First-principles data

Al₂Te₃ (space group No. 156) by rev-vdW-DF2 → volume 29.9 Å³ per atom